compound & case & method & on-site force constant of Fe along the softest direction [eV/Å²] & intermediate principal value of the onsite force-constant tensor Φ_ii of the iron atom [eV/Å²] & maximum principal value of the onsite force-constant tensor Φ_ii of the iron atom [eV/Å²] \\
\hline
zinc monoselenide & Fe_i defect, defect charge +1, spin magnetic moment 3 μ_B & r2SCAN & 2.6 & 2.6 & 3.8 \\